Q: What does GGA-PBE give for ordered Si0.5Ge0.5O2 (P21/c, monoclinic)?
A: The avg. NN distance at the Si site (6 neighbors) is 1.813 Å.

Q: What does GGA-PBE give for SnSi3O8 (C2/m)?
A: The avg. NN distance at the Si site (6 neighbors) is 1.824 Å.